Calculated properties

At the r2SCAN level, Mg2Pt3In2 (space group No. 166) shows a Pt 5d projected DOS at the Fermi level (states/eV per Pt atom) of 0.15, an In 5s projected DOS at the Fermi level (states/eV per In atom) of 0.049 and an In 5p projected DOS at the Fermi level (states/eV per In atom) of 0.32.
According to r2SCAN, CaEuAu2Ge2 (space group No. 44) has a Ca 3d projected DOS at the Fermi level (states/eV per Ca atom) of 0.24, a Eu 5d projected DOS at the Fermi level (states/eV per Eu atom) of 0.51, a Eu 4f projected DOS at the Fermi level (states/eV per Eu atom) of 0.41, an Au 5d projected DOS at the Fermi level (states/eV per Au atom) of 0.051, a Ge 4s projected DOS at the Fermi level (states/eV per Ge atom) of 0.032 and a Ge 4p projected DOS at the Fermi level (states/eV per Ge atom) of 0.21.
According to r2SCAN, Au4Ga3Sn (space group No. 25) has an Au 5d projected DOS at the Fermi level (states/eV per Au atom) of 0.073, a Ga 4s projected DOS at the Fermi level (states/eV per Ga atom) of 0.091, a Ga 4p projected DOS at the Fermi level (states/eV per Ga atom) of 0.31, a Sn 5s projected DOS at the Fermi level (states/eV per Sn atom) of 0.084 and a Sn 5p projected DOS at the Fermi level (states/eV per Sn atom) of 0.35.
According to r2SCAN, Y3AuGa3 (space group No. 12) has an Y 4d projected DOS at the Fermi level (states/eV per Y atom) of 0.58, an Au 5d projected DOS at the Fermi level (states/eV per Au atom) of 0.078, a Ga 4s projected DOS at the Fermi level (states/eV per Ga atom) of 0.014 and a Ga 4p projected DOS at the Fermi level (states/eV per Ga atom) of 0.23.
According to r2SCAN+rVV10, IrNb4Se10 (space group P-1) has an Ir 5d projected DOS at the Fermi level (states/eV per Ir atom) of 0.33, a Nb 4d projected DOS at the Fermi level (states/eV per Nb atom) of 0.88 and a Se 4p projected DOS at the Fermi level (states/eV per Se atom) of 0.13.
According to r2SCAN, RhInSb (space group No. 216) has a Rh 4d projected DOS at the Fermi level (states/eV per Rh atom) of 0.40, an In 5s projected DOS at the Fermi level (states/eV per In atom) of 0.037, an In 5p projected DOS at the Fermi level (states/eV per In atom) of 0.25, a Sb 5s projected DOS at the Fermi level (states/eV per Sb atom) of 0.038 and a Sb 5p projected DOS at the Fermi level (states/eV per Sb atom) of 0.45.
According to r2SCAN+rVV10, Y3AuS (space group Pnma) has an Y 4d projected DOS at the Fermi level (states/eV per Y atom) of 0.58, an Au 5d projected DOS at the Fermi level (states/eV per Au atom) of 0.041 and a S 3p projected DOS at the Fermi level (states/eV per S atom) of 0.039.
According to r2SCAN, La3Ni7Al2 (space group R-3m) has a La 5d projected DOS at the Fermi level (states/eV per La atom) of 0.54, a La 4f projected DOS at the Fermi level (states/eV per La atom) of 0.076, a Ni 3d projected DOS at the Fermi level (states/eV per Ni atom) of 0.41 and an Al 3p projected DOS at the Fermi level (states/eV per Al atom) of 0.37.
According to r2SCAN, Cu2NiSnS4 (space group C2) has a Cu 3d projected DOS at the Fermi level (states/eV per Cu atom) of 0.066, a Ni 3d projected DOS at the Fermi level (states/eV per Ni atom) of 0.36, a Sn 5s projected DOS at the Fermi level (states/eV per Sn atom) of 0.005, a Sn 5p projected DOS at the Fermi level (states/eV per Sn atom) of 0.029 and a S 3p projected DOS at the Fermi level (states/eV per S atom) of 0.064.
According to r2SCAN, MgZr4Se8 (space group No. 12) has a Zr 4d projected DOS at the Fermi level (states/eV per Zr atom) of 0.95 and a Se 4p projected DOS at the Fermi level (states/eV per Se atom) of 0.11.
According to r2SCAN, Zr3Ni2Ga4 (space group No. 12) has a Zr 4d projected DOS at the Fermi level (states/eV per Zr atom) of 0.72, a Ni 3d projected DOS at the Fermi level (states/eV per Ni atom) of 0.63, a Ga 4s projected DOS at the Fermi level (states/eV per Ga atom) of 0.016 and a Ga 4p projected DOS at the Fermi level (states/eV per Ga atom) of 0.24.
At the r2SCAN level, Sc6Ru5As (space group No. 71) shows a Sc 3d projected DOS at the Fermi level (states/eV per Sc atom) of 0.24, a Ru 4d projected DOS at the Fermi level (states/eV per Ru atom) of 0.24, an As 4s projected DOS at the Fermi level (states/eV per As atom) of 0.013 and an As 4p projected DOS at the Fermi level (states/eV per As atom) of 0.22.